Computed values

triclinic CsKMo3O10 (P-1)
functional: r²SCAN
avg. Bader charge (Cs): 0.92 e
avg. Bader charge (K): 0.90 e
avg. Bader charge (Mo): 2.77 e
avg. Bader charge (O): -1.01 e

orthorhombic Th2OsSi3 (Fmmm)
functional: r²SCAN
avg. Bader charge (Th): 1.77 e
avg. Bader charge (Os): -1.79 e
avg. Bader charge (Si): -0.58 e

hexagonal AgAuAl (P-6m2)
functional: r²SCAN
avg. Bader charge (Ag): -0.07 e
avg. Bader charge (Au): -1.29 e
avg. Bader charge (Al): 1.36 e

rhombohedral Na2LiSnBr6 (R3)
functional: r²SCAN+rVV10
avg. Bader charge (Na): 0.87 e
avg. Bader charge (Li): 0.91 e
avg. Bader charge (Sn): 1.43 e
avg. Bader charge (Br): -0.68 e

Sc2Br2Cl (C2/m)
functional: r²SCAN+rVV10
avg. Bader charge (Sc): 1.10 e
avg. Bader charge (Br): -0.72 e
avg. Bader charge (Cl): -0.77 e

BaTiIrO6 (P312)
functional: r²SCAN
avg. Bader charge (Ba): 1.71 e
avg. Bader charge (Ti): 2.33 e
avg. Bader charge (Ir): 2.29 e
avg. Bader charge (O): -1.06 e

orthorhombic YCo3Ga2 (Cmmm)
functional: r²SCAN
avg. Bader charge (Y): 1.70 e
avg. Bader charge (Co): -0.43 e
avg. Bader charge (Ga): -0.21 e

tetragonal Sc3Ir2Au (P4/mmm)
functional: r²SCAN
avg. Bader charge (Sc): 1.64 e
avg. Bader charge (Ir): -1.77 e
avg. Bader charge (Au): -1.36 e